Calculated properties

We ran WC on a neutral Sb vacancy in K2SbNbO6 (space group Pmm2) (40-atom cell) and found that its total magnetization of the cell is 5 μB and its highest spin moment of any atom is 0.693 μB.

When a neutral native nitrogen interstitial ($\mathrm{N_{i}}$) in In$_{3}$Sc$_{2}$YN$_{6}$ (space group P3m1) (36-site supercell) is calculated with GGA-PBE (remark: doubtful: the moment doesn't fit the electron count, so bands are partly filled on this k-mesh), the total magnetization of the cell is 0.886 μB and the highest spin moment of any atom is 0.235 μB.